Calculated properties

AlAuTi (F4̄3m, cubic), point defect Sc_Ti, site fraction 1/8 / HSE06 hybrid DFT (remark: doubtful: it includes the strain energy of another functional's geometry) / substitution energy -0.28 eV
L12 FePd₃ (Pm3̄m, cubic), point defect Ca_Pd, site fraction 1/24 / MACE-MPA-0 (machine-learned potential) / substitution energy -0.08 eV
Te₄Ti₅ (I4/m, tetragonal), point defect Cl_Te, site fraction 1/12 / r²SCAN+rVV10 (remark: doubtful: it includes the strain energy of another functional's geometry) / substitution energy 0.08 eV
MAX-phase CGaNb₂, point defect Zn_Ga, site fraction 1/8 / r²SCAN+D3(BJ) / substitution energy 0.64 eV
2H delafossite AgAlO₂, point defect W_Ag, site fraction 1/8 / r²SCAN+rVV10 / substitution energy 3.02 eV
Te₂Zr₃ (I4/mmm, tetragonal), point defect I_Te, site fraction 1/10 / DFT-LDA (remark: doubtful: it includes the strain energy of another functional's geometry) / substitution energy 0.06 eV
Ca4Cu3Al (Pmm2), Pt substituting for Cu (site 1 of 3), 1 in 12 / r²SCAN+SOC (remark: doubtful: it includes the strain energy of another functional's geometry) / substitution energy -1.97 eV
Ba6HfO8 (Fm-3m), Sr substituting for Ba, 1 in 12 / PET-OMat-S (machine-learned potential) / substitution energy -0.34 eV